Calculated properties

PBEsol on HSE06 geometries predicts that substitutional Co (Co_Si) in diamond cubic silicon in #227 (charge -2, spin 3/2, about Td symmetry, nucleus: Si with 4 Si at 2.35 to 2.36 Å, 7.71 Å from the atom with the most spin, mean of 12 alike) (remark: sensitive to the k-mesh) has a Voronoi spin population of the atom of 0.013 electrons.